DFT results

Task: estimate the transition-state theory on HSE06-D3(BJ)//r²SCAN+rVV10 result for the reaction SiHCl3(g) + H* → SiHCl2* + HCl(g) (exchange with a surface group; the two bonds swap partners) at a surface Si atom on H-covered Si(001)-2×1 (2.36 nm² cell) (remark: not checked against measurements).
Answer: log10 of the surface reaction rate constant in s⁻¹, starting from the adsorbed state, at 800 °C 4.0 and log10 of the surface reaction rate constant in s⁻¹, starting from the adsorbed state, at 1000 °C 5.4

Task: estimate the r²SCAN+rVV10 result for the reaction O-H* + Hf(OMe)4 → O-Hf(OMe)3* + MeOH (first ligand exchange) on monoclinic HfO2(-111) ALD starting surface with 2.3 terminal hydroxyls and 2.3 bridging hydroxyls (OH) per nm² (1.31 nm² cell).
Answer: Bader partial charge of the reacting hydrogen atom at the transition state 0.64 e and Bader partial charge of the reacting hafnium atom at the transition state 2.72 e

Q: What does CCSD(T)//ωB97X-D3(BJ) give for the reaction PtCl2(CO)(g) + e⁻ → PtCl2⁺(g) + CO(g) + 2e⁻ (remark: not checked against measurements)?
A: The thermodynamic threshold energy at 0 K is 12.19 eV.

Q: What does RPBE on rescaled r²SCAN geometries give for a freestanding NW (wire axis ∥ [10-10], D = 0.65 nm) of WC in P-6m2, no. 187 (16 atoms per repeat, as W8C8) (remark: not checked against measurements)?
A: The formation energy per atom relative to the parent bulk crystal at 0 K is 1.478 eV per atom and the effective surface energy γ_eff at 0 K (excess energy per nominal area) is 3.63 J m-2.

Q: What does r2SCAN meta-GGA give for a Ga atom (bonded to 4 O; 3.69 Å from the defect) at an O vacancy holding one H (charge +1; as H on metal; the missing O was bonded to 3 In and 1 Zn; nearest metals In at 1.8 Å, In at 2.5 Å, In at 2.8 Å, In at 2.9 Å and Zn at 3.0 Å) in a-InGaZnO4 (low density, 5.53 g/cc) (remark: such values missed their lab check; a learned potential made the glass)?
A: The ⁷¹Ga NMR quadrupolar coupling parameter C_Q is 23.4 MHz and the electric field gradient asymmetry parameter is 0.70.

Task: estimate the ωB97M(2)//PBE0-D3(BJ) result for the gas-phase reaction PH3 → PH2 + H.
Answer: bond dissociation energy at 298 K (as an enthalpy) 346.1 kJ mol⁻¹

Task: estimate the transition-state theory on ωB97M-V//PBE0-D3(BJ) result for the gas-phase reaction TaF4(NiPr2) → TaF4(NHiPr) + propene (remark: not checked against measurements).
Answer: log10 k∞ (s⁻¹) at 200 °C -13.4, log10 k∞ (s⁻¹) at 300 °C -8.6 and log10 k∞ (s⁻¹) at 400 °C -5.3

Q: What does r2SCAN meta-GGA give for a Ga atom (bonded to 4 O and 1 H; to 4 O without the defect; 1.82 Å from the defect) at an O vacancy holding two H (charge 0; as two H on metals; the missing O was bonded to 2 Ga and 1 Zn; nearest metals Ga at 1.8 Å, Zn at 1.9 Å, Ga at 2.2 Å, Zn at 3.2 Å and Ga at 3.2 Å) in non-crystalline Ga-Zn oxide of metal composition Ga:Zn = 1:1 (remark: such values missed their lab check; a learned potential made the glass)?
A: The ⁷¹Ga NMR quadrupolar coupling parameter C_Q is -12.7 MHz and the electric field gradient asymmetry parameter is 0.85.

Q: What does r²SCAN+rVV10 give for the P21/c monoclinic phase of Hf0.5Zr0.5O2 with Si dopants occupying 6.25% of cation sites (clamped to the polar phase's (001) plane at +3% biaxial strain, in its own lowest orientation, one quasi-random Hf15Zr15Si2O64 cell) (remark: not checked against measurements)?
A: The min(apc, bpc, cpc) is 5.099 angstrom, the intermediate pseudocubic lattice parameter is 5.173 angstrom and the longest pseudocubic lattice parameter is 5.453 angstrom.

Task: estimate the ωB97M-V//ωB97X-D3(BJ) result for the gas-phase dissociation GaH2(SMe)⁺ → GaH2⁺ + SMe (remark: not checked against measurements).
Answer: energy change on dissociation at 0 K 1.63 eV

Q: What does transition-state theory on PBE0-D3(BJ) give for the gas-phase reaction Ge2H6 + HF → GeH2(GeH3)F + H2 (remark: not checked against measurements; the barrier from the reactants' complex may be much higher)?
A: The lg(k′/s⁻¹) at 200 °C and 100 Pa coreactant partial pressure, pseudo-first-order is -12.7, the lg(k′/s⁻¹) at 300 °C and 100 Pa coreactant partial pressure, pseudo-first-order is -9.7 and the lg(k′/s⁻¹) at 400 °C and 100 Pa coreactant partial pressure, pseudo-first-order is -7.7.

Task: estimate the CCSD(T)//ωB97X-D3(BJ) result for the gas-phase dissociative ionization e⁻ + SnF2Cl → SnFCl + F⁺ + 2 e⁻ (remark: not checked against measurements).
Answer: thermodynamic threshold energy at 0 K 20.06 eV